InGaZnO$_4$ with an amorphous structure, Zn atom (bonded to 4 O; 2.63 Å from the defect) at an O vacancy holding one H (charge -1; as H on metal; the missing O was bonded to 1 In and 2 Ga; nearest metals Ga at 1.7 Å, Ga at 1.8 Å, In at 2.4 Å, Zn at 2.8 Å and Zn at 3.2 Å); r2SCAN meta-GGA (remark: not checked against measurements; a learned potential made the glass; metals trap two of the electrons, and in HSE06 such forms are almost never as stable as charge +1; without the cell's charged background, about 0.2 eV higher per unit of positive charge; with the core hole its sign may differ); initial-state chemical shift of the Zn 1s binding energy from its mean in the defect-free film: -0.08 eV; Zn 1s binding energy shift in the initial-state approximation, relative to the same atom without the defect: -0.14 eV
MgAl$_2$O$_4$ spinel in Fd-3m, gold at the magnesium position (AuMg); DD-RSH-CAM (remark: spin-orbit coupling matters here, and is left out; less sure for a partly filled d or f shell; the host's gap may be too wide; this method missed its lab check); (2+/+) level relative to the valence band maximum: 2.41 eV; (2+/+) level's depth below the conduction band minimum: 6.82 eV; (+/0) level relative to the valence band maximum: 2.94 eV; (+/0) level's depth below the conduction band minimum: 6.29 eV; (0/-) level relative to the valence band maximum: 4.43 eV; (0/-) level's depth below the conduction band minimum: 4.80 eV
subsurface O interstitial at the Si-terminated PtSi(011) surface, b shortest, c longest (b < a < c), O layer of 5.1 nm⁻², 4 per cell, least tightly bound atom in the most stable site at depth ≤ 2.37 Å, with the others still on the surface; rev-vdW-DF2 (remark: the layer reconstructs the surface, and other reconstructions may be lower; a whole plane shifted sideways, so it may depend on the slab's size; metastable, as a structure with a displaced host atom lies over 1 eV lower); max. host atom displacement (combined effect of all O in the cell): 1.73 Å; total host strain energy E$_{strain}$ from all O atoms in the cell: 4.08 eV
Si$_3$N$_4$, lattice N atom given an initial recoil energy, β-Si$_3$N$_4$, PKA on a threefold axis and bonded to 3 Si, 182-atom supercell, 0 K, recoil direction ~3° from [10-10], 6° from the direction to a bonded neighbor, impact parameter 0.2 Å with the Si atom 1.7 Å ahead; r2SCAN molecular dynamics (remark: not checked against measurements; from the kinematics of one head-on collision with a free atom); E$_{min}$ of H ions to transfer E$_d$ (any surviving defect): 179 eV; E$_{min}$ of He ions to transfer E$_d$ (any surviving defect): 64.8 eV; E$_{min}$ of B ions to transfer E$_d$ (any surviving defect): 45.6 eV; E$_{min}$ of F ions to transfer E$_d$ (any surviving defect): 45.8 eV; E$_{min}$ of Ar ions to transfer E$_d$ (any surviving defect): 58.3 eV; E$_{min}$ of As ions to transfer E$_d$ (any surviving defect): 84.4 eV
amorphous ZrF$_4$ model, reaction Zr(acac)3* + F* + Sn(acac)2(g) → Zr(acac)4* + SnF(acac)(g) at a top Zr atom (originally bonded to 6 F), surface area of 1.39 nm² per cell; rev-vdW-DF2//r2SCAN+rVV10 (remark: not checked against measurements; a state may be metastable; crowded by its periodic images; one site of one small amorphous model); reaction energy of the ligand's uptake: 0.60 eV
H-elimination step Mo((CH$_3$)$_3$CN)2(N(CH$_3$)$_2$)2* → Mo(CH$_3$C(CH$_2$)(CH$_3$)N)((CH$_3$)$_3$CN)(N(CH$_3$)$_2$)2* + H* on an Mo(321) surface carrying 16.2 B atoms nm⁻², in-plane cell area 1.67 nm²; harmonic transition-state theory on optB88-vdW//rev-vdW-DF2 (remark: the same calculation in rev-vdW-DF2 missed its lab check on clean surfaces' barriers; an adsorbed state may be short-lived; the barrier may be far too high, as the path may not begin at the reactant's lowest pose; may be too fast, as any rise to the separated fragments isn't counted); lg(k$_{fwd}$/s⁻¹) at 200 °C: 0.7; lg(k$_{fwd}$/s⁻¹) at 300 °C: 2.9; lg(k$_{fwd}$/s⁻¹) at 400 °C: 4.4
gas-phase protolysis Cu(iPr-amd) + (CH3)2NNH2 → Cu(CH3N(CH3)NH) + HiPr-amd, HiPr-amd: N,N'-diisopropylacetamidine, iPr-amd: N,N'-diisopropylacetamidinate; PW6B95-D3(BJ)//ωB97X-D3(BJ) (remark: the same calculation in ωB97M-V missed its lab check on activation energies; the saddle lies below the separated products); 298 K activation enthalpy for the singlet channel measured from the separated-reactant asymptote: -78.0 kJ/mol
the reaction Si3H8* → SiH3SiH2* + SiH3* on Si-terminated NiSi2(111) precovered with 15.6 Ni per nm², 1.15 nm² cell; optB88-vdW//rev-vdW-DF2 (remark: not checked against measurements; an adsorbate has partly split; it may split as it lands); reaction energy at infinite separation of the adsorbed species: -0.83 eV